{"formula": "amorphous SiO2 with 4.1 OH groups/nm²", "case": "surface O atom (bonded to H and Si, and to B of the adsorbate; donating an H bond to O; 0.1 Å below the adsorbate-free surface's top heavy atom) beside intact adsorbed BH3, coverage 0.69 per nm²", "xc": "r²SCAN ΔSCF on r²SCAN+rVV10 geometries", "remark": "its lab check passed, but had no case like this; one small patch, and a learned potential made the glass; the surface is metastable, as it has a lower form; at best metastable, as a reacted form is lower", "O 1s XPS binding energy referred to the vacuum level of the surface before adsorption and calibrated to a single measured peak [eV]": 539.12, "ΔEB(O 1s) relative to the substrate line [eV]": 0.92, "O 1s initial-state shift vs. the substrate line [eV]": 0.66, "O 1s core-level shift from the substrate line (final-state part only) [eV]": 0.26}
{"formula": "amorphous HfO2 with 6.7 OH groups/nm²", "case": "O atom (bonded to C, and to Hf of the surface) of intact adsorbed tBuCOOH, coverage 0.84 per nm²", "xc": "PBEsol ΔSCF on r²SCAN+rVV10 geometries", "remark": "its lab check passed, but had no case like this; one small patch, and a learned potential made the glass; at best metastable, as a reacted form is lower", "O 1s XPS binding energy referred to the vacuum level of the surface before adsorption and calibrated to a single measured peak [eV]": 537.06, "ΔEB(O 1s) relative to the substrate line [eV]": 2.55}
{"formula": "amorphous Al2O3 with 7.2 OH groups/nm²", "case": "surface O atom (bonded to Mo of the adsorbate; 2.0 Å above the adsorbate-free surface's top heavy atom) beside reacted MoF6 (split into F5MoO (with O from the slab, with no bond to the surface) and F (on Al)), coverage 0.90 per nm²", "xc": "PBEsol ΔSCF on r²SCAN+rVV10 geometries", "remark": "its lab check passed, but had no case like this; one small patch, and a learned potential made the glass; the surface is metastable, as it has a lower form; includes a rearrangement of the slab; other products may be lower; less sure, as electrons probably drifted into a level that the hole pulls down", "O 1s XPS binding energy referred to the vacuum level of the surface before adsorption and calibrated to a single measured peak [eV]": 537.32, "ΔEB(O 1s) relative to the substrate line [eV]": 1.27}